Calculated properties

1. Ta₁₁OsSi₂₄ [C2]: DFT-r2SCAN bulk modulus 199 GPa
2. Ta₃AlC₂ [P6₃/mmc]: DFT-r2SCAN lowest antisite pair formation energy 3.31 eV
3. NaIrO₂ [R3̄m]: DFT-r2SCAN V/N 11.1 Å3/atom
4. BiCd₂AlO₆ [R3]: an optimally tuned hybrid with spin-orbit coupling computed band gap Eg 2.55 eV